(101)-oriented La2Y4Sn3O2 surface (No. 139), 4.6 Å film; MS1; electronic density of states near the Fermi level (within about 0.2 eV): 0.781 states/eV per atom
SiAs2, V_Si⁰ center (site 1 of 2) in a sheet, 48-atom cell; LDA; E_vac − E_CBM: 4.63 eV
Mg3MnO4 (Pmmm), N substituting for O (site 1 of 3), 1 in 16; r2SCAN (remark: doubtful); total spin moment per cell: 0.000 μB; maximum site-projected spin moment: 4.415 μB
KIrS2 (No. 164); PET-MAD-S 1.6 (machine-learned potential); softest optical mode frequency at q = 0 (negative if unstable): 92.68 cm⁻¹
Cu9ZnGa2 (No. 123), V_Cu⁰ center (site 1 of 4), 48-atom cell, from the pure elements; PBEsol; defect formation enthalpy ΔH_f: 1.07 eV
TiPdZn2 (No. 216); optB88-vdW; electronic density of states near the Fermi level (within about 0.2 eV): 0.517 states/eV per atom; ⟨v_F⟩: 3.120 10⁵ m/s
CsRbSb2S4 (C2); PET-OMat-S+D3(BJ) (machine-learned potential); softest optical mode frequency at q = 0 (negative if unstable): 27.22 cm⁻¹
SrPd2Bi (No. 166), V_Sr⁰ center, 32-atom cell; r2SCAN; electronic density of states near the Fermi level (within about 0.4 eV): 0.481 states/eV per atom
(10-10)-oriented MgRh3In2 surface (No. 164), 15.5 Å film; HSE06; work function φ: 4.26 eV
Hf3Ge (No. 1), Ge_i⁰ center, 32-atom cell; HSE06; electronic density of states near the Fermi level (within about 0.4 eV): 0.474 states/eV per atom
TiTaCN (No. 160), O_C center, 1 in 7; r2SCAN; energy of substitution: -2.37 eV
HfNi2Si2 (No. 139), As_Si center, 1 in 18; HISS; electronic density of states near the Fermi level (within about 0.4 eV): 0.290 states/eV per atom
GaSnBi (No. 107); r²SCAN+SOC; electronic density of states near the Fermi level (within about 0.2 eV): 0.498 states/eV per atom; ⟨v_F⟩: 10.14 10⁵ m/s
Mo2As3 (No. 187); PET-MAD-S 1.6 (machine-learned potential); V/N: 17.8 A^3/atom
W2B (No. 140), Zr_W center, 1 in 16; MVS; electronic density of states near the Fermi level (within about 0.4 eV): 0.446 states/eV per atom
Cu2O3 (No. 65), V_Cu⁰ center (site 2 of 3), 30-atom cell, Cu-rich; r2SCAN; defect formation enthalpy ΔH_f: 4.33 eV
(110)-oriented Pd4Cu5 surface (No. 139), 22.6 Å film; HSE06; theoretical E_g: 0.00 eV
ordered Mg0.75Zn0.25Pt (No. 139), V_Zn⁰ center, 32-atom cell, from the pure elements; MACE-MPA-0 (machine-learned potential); defect formation enthalpy ΔH_f: 1.92 eV
(100)-oriented LaZnSi surface (No. 119), 8.5 Å film; r2SCAN; nearest-neighbor distance averaged over all atoms: 2.635 Å; separation of the film's two opposite outermost atomic planes: 6.598 Å; minimum interatomic distance: 2.329 Å
MnAuAg (I4mm), (110) surface, 9.4 Å film; PET-OMat-S (machine-learned potential); surface energy σ: 0.92 J/m^2
SrSnO3 (Cmcm), (110) surface, 6.1 Å film; r2SCAN; theoretical E_g: 2.42 eV [experiment: bulk SrSnO3 (Pnma): band gap 4.16 eV]
In5S8 (No. 119), Ge_In center (4-fold site), 1 in 10; LDA; electronic density of states near the Fermi level (within about 0.4 eV): 0.560 states/eV per atom
MoGaO4 (I41/a); PBEsol; V/N: 9.6 A^3/atom
Cu2InMnSe4 (No. 121); r²SCAN+rVV10; electronic density of states near the Fermi level (within about 0.4 eV): 0.395 states/eV per atom; spin polarization near the Fermi level: 60.04 %; maximum site-projected spin moment: 4.233 μB